DFT results

Q: What does LAK on r²SCAN geometries give for an In atom (bonded to 6 O at 2.08 to 2.31 Å) in amorphous mixed oxide of indium, gallium and zinc in the atomic proportions 3:1:1 (sample 8, generated by quenching, no defect introduced) (remark: such values missed their lab check, which had only other elements; a learned potential made the glass)?
A: The indium-115 quadrupolar coupling C_Q is -195 MHz.

Task: estimate the r²SCAN with semicore states result for an O atom (bonded to 2 In, 1 Ga and 1 Zn at 1.97 to 2.20 Å) in amorphous mixed oxide of indium, gallium and zinc in the atomic proportions 4:1:1 (sample 5, generated by quenching, no defect introduced) (remark: such values missed their lab check; a learned potential made the glass).
Answer: nuclear quadrupole coupling constant C_Q of ¹⁷O 2.69 MHz

Q: What does r2SCAN give for a F_i center in molybdenum phosphide MoP [No. 187] (ground-state configuration, F adjacent to 3 Mo and 6 P) (remark: rough, from a coarse k-mesh)?
A: The relaxation volume ΔV_rel is 10.7 Å3.

Task: estimate the r²SCAN ΔSCF on HSE06 geometries result for an added Al atom (bonded to 4 N at 1.77 to 2.05 Å; 1.4 Å into the amorphous Si3N4 from the interface) at a Si dangling bond (backed by three N) with Al in place of the Si (charge +2; 1.4 Å into the amorphous Si3N4 from the interface) in a stack of SiO2/Si3N4 stack (remark: atoms' shifts narrowly missed their lab check; one small model of the interface; atoms move off their sites).
Answer: Al 2p core-level binding energy referenced to the a-Si3N4 VBM (calibrated against one experimental line) 75.60 eV